Computed values

## a-InGaZnO₄ model prepared by cooling at 270 K/ps, O atom (of those within 4 Å) whose 1s level changes most at an O vacancy (charge +2)
r2SCAN with half a core hole results
remark: such values missed their lab check; a learned potential made the glass; some sites aren't minima in HSE06; some sites include a lasting rearrangement of the glass
O K-edge onset shift relative to the same atom without the defect, averaged over 16 sites: -0.33 eV
ΔE_onset (O K-edge XAS, same atom with defect minus without, min over 16 sites): -1.53 eV
maximum signed shift among 16 sites of the O K-edge NEXAFS onset from that of the same atom in the defect-free cell: 0.71 eV
1σ width of the distribution of O K-edge absorption onset shifts over 16 sites: 0.56 eV
average defect-induced shift in the oxygen K-edge absorption onset over the 3 sites with 1 In and 2 Ga bonded neighbours, each referenced to the same atom without the defect: -0.31 eV
shift of the onset of the O K-edge absorption (relative to the same atom without the defect, mean over the 4 sites where it's bonded to 1 In, 1 Ga and 2 Zn): -0.11 eV